Calculated properties

Compound; System; Theory; Remark; Result
ZrO2(-111) (monoclinic, hydroxylated, bridging OH at 4.5 nm⁻²); "surface Zr atom (bonded to 6 O, and to S of the adsorbate; 1.7 Å below the adsorbate-free surface's top heavy atom; one of 2 alike) beside the adsorbed product of the step OH* + EtSH → SEt* + H2O, adsorption density 0.75 nm⁻²"; PBEsol ΔSCF on r2SCAN+rVV10 geometries; "its lab check passed, but had no case like this; the product may have lower forms; less sure for a transition metal in a compound"; ΔBE(Zr 3d5/2) vs. the substrate peak -0.10 eV
hydroxylated α-cristobalite SiO2(101) (single silanols, 4.9 OH/nm²); "Zr atom (in C9H17N2O3Zr; bonded to 2 N and 5 C, and to O of the surface) of the adsorbed product of the step O-Zr(C5H5)(NMe2)2* + O3 → O-Zr(C5H5)(NMe2)(NMeCH2-OOOH)* (earlier: ZrCp(NMe2)3 binds at O-H and loses NMe2 as HNMe2), adsorption density 0.61 nm⁻²"; HSE06 ΔSCF on r2SCAN+rVV10 geometries; "not checked against measurements; the product may have lower forms; less sure for a transition metal in a compound"; core-level Zr 3d5/2 binding-energy shift (relative to Zr bonded to 3 N and 5 C in gaseous ZrCp(NMe2)3) 1.37 eV